crystal  symmetry  system  functional  remark  result
gas-phase reaction H2O + cyclo[OSiH2OSiH2OSiH2OSiH2] → HOSiH2OSiH2OSiH2OSiH2OH  -  second reactant: a molecular model of a siloxane ring of four Si; surface modeled: silica  ωB97M-V//ωB97X-D3(BJ)  not checked against measurements  heat of reaction ΔH at 298 K -6.0 kJ/mol; Gibbs free energy of reaction at 100 °C and 1 bar 42.0 kJ/mol; Gibbs free energy of reaction at 200 °C and 1 bar 55.1 kJ/mol; Gibbs free energy of reaction at 300 °C and 1 bar 67.9 kJ/mol; Gibbs free energy of reaction at 400 °C and 1 bar 80.6 kJ/mol
interstitial hydrogen near the interfaces of SiO$_2$ with the two polar faces of GaN  -  depth 2.4 Å in amorphous SiO$_2$ from interface 2 (N-polar (000$\bar{1}$) GaN/a-SiO$_2$), q = +1: bonded to 1 O, q = -1: bonded to 1 Ga  hybrid DFT (HSE06)  one site in one model; its depth differs with its charge; this method missed its lab check  +1/-1 trap level above the GaN valence band edge 3.17 eV; (+1/-1) charge transition level below the CBM of GaN 0.04 eV; (+1/-1) charge transition level above the a-SiO$_2$ VBM 4.21 eV; (+1/-1) charge transition level below the CBM of amorphous SiO$_2$ 3.26 eV
melt-quenched amorphous InGaZnO$_4$ (quench rate 270 K/ps)  -  O atom (bonded to 1 In, 1 Ga and 1 Zn; to 1 In, 1 Ga and 2 Zn without the defect; 3.45 Å from the defect) at an O vacancy (charge 0; the missing O was bonded to 1 In, 1 Ga and 1 Zn; nearest metals Zn at 1.3 Å, Ga at 2.0 Å, In at 2.4 Å, Ga at 3.2 Å and Ga at 3.5 Å)  DFT (r2SCAN)  such values missed their lab check; a learned potential made the glass  ¹⁷O C_Q -3.93 MHz; electric field gradient asymmetry parameter 0.89
dissociative attachment process e + SiH$_2$FBr → Br⁻ + SiH$_2$F in the gas phase  -  -  ωB97M-V//ωB97X-D3(BJ)  not checked against measurements  thermodynamic threshold energy at 0 K 0.89 eV
amorphous SiO$_2$ with 4.1×10¹⁴ OH/cm²  -  reaction [C4H12NSi]* + Mo(C6H6)2 → [C4H12NSi]Mo(C6H6)* + C6H6 at a full inhibitor layer of bis(dimethylamino)dimethylsilane (bound by SiMe2(NMe2)2 + H* → SiC4H12N* + C2H7N; 2.1 per nm²), A = 1.45 nm², P = 10 Pa  transition-state theory on rev-vdW-DF2//r2SCAN+rVV10  not checked against measurements; from a constrained structure, not a true saddle; one patch of a glass that a learned potential made; the slab has a lower form; with estimated vibrations  E$_a$(from adsorbed state, 250 °C) in the Arrhenius rate law 1.82 eV; log10 of the surface reaction rate constant relative to the adsorbed state, k in s⁻¹, T = 250 °C -5.5
a-InGaZnO (In:Ga:Zn = 1:2:1)  -  O atom (neighbours Ga at 1.89 Å (which has 4 O), In at 2.14 Å (6 O), In at 2.18 Å (5 O), In at 2.47 Å (6 O)), quenched sample no. 4, free of defects, convolved with a 1 eV broadening function, energies calibrated on the observed peak of ZnO  r2SCAN with a full core hole  such values missed their lab check; a learned potential made the glass  O K-edge XANES onset energy at σ = 0.25 Mb 531.99 eV; centre of gravity of the oxygen K-edge X-ray absorption spectrum over 528–548 eV 538.23 eV; oxygen K-edge absorption peak energy (1st of 2 peaks) 533.5 eV; photon energy of O K-edge absorption peak 2 of 2 538.1 eV
t-hafnium dioxide  -  carbon substituting for oxygen  hybrid DFT (HSE06)  -  shortest C–O separation, defect charge +6 1.26 Å; off-center displacement of C (charge state +6) 1.98 Å; shortest C–Hf separation, defect charge -2 2.08 Å; off-center displacement of C (charge state -2) 0.20 Å
the gas-phase reaction HfCl4 + SiH(OSiH3)3 → Hf(Si(OSiH3)3)Cl3 + HCl  -  second reactant: a molecular model of a hydride; surface modeled: silica  PW6B95-D3(BJ)//ωB97X-D3(BJ)  not checked against measurements; the new group bends back onto the metal, which a surface may not allow  heat of reaction ΔH at 298 K 212.6 kJ/mol
cyclo[CH$_2$CH$_2$CH$_2$CH$_2$CH$_2$CH$_2$](ads) → cyclo[CH$_2$CH$_2$CH$_2$CH$_2$CH$_2$CH](ads) + H(ads) over Al-terminated Al$_3$Ti (110)  -  -  harmonic transition-state theory on RPBE//rev-vdW-DF2  the reactant is unbound in this method, so this means little  lg(k$_{fwd}$/s⁻¹) at 200 °C -6.4; lg(k$_{fwd}$/s⁻¹) at 300 °C -3.1; lg(k$_{fwd}$/s⁻¹) at 400 °C -0.8
Sc solute at the (10$\bar{1}$2)[1$\bar{2}$10] STGB in hcp Ru  -  number of solute atoms per unit GB area = 1.46 nm⁻²  RPBE  the same calculation in r2SCAN missed its lab check  segregation energy at the most favorable segregation site, referenced to the lowest-energy bulk Ru site (negative means segregation is favorable) -0.82 eV
copper (Cu)  Fm$\bar{3}$m  Ag_Cu–Cl_Cu defect pair, 108-site cell, d$_{pair}$ = 4.34 Å, site-to-site distance 4.37 Å, 2 host neighbors in common  DFT (r2SCAN)  this method missed its lab check on indium's pairs in Cu and Ag  binding energy E$_b$ (positive values indicate an attractive interaction) 0.002 eV
gas-phase reaction ZrEt(OMe)3 → ZrH(OMe)3 + C2H4  -  -  transition-state theory on PBE0-D3(BJ)  not checked against measurements  log10 of the high-pressure-limit rate constant in s⁻¹ at 200 °C -3.0; log10 of the high-pressure-limit rate constant in s⁻¹ at 300 °C -0.2; log10 of the high-pressure-limit rate constant in s⁻¹ at 400 °C 1.7